formula & functional & Nb-H distance (new bond in the first product) [Å] & Nb-H Mayer bond order (new bond in the first product) & Hirshfeld charge on the Nb in the first product [e] \\
\hline
gas-phase formation of NbH$_3$Cl$_2$ and BH$_2$Cl from NbH$_2$Cl$_3$ and BH$_3$ via ligand exchange & ωB97X-D3(BJ) & 1.70 & 0.94 & 0.62 \\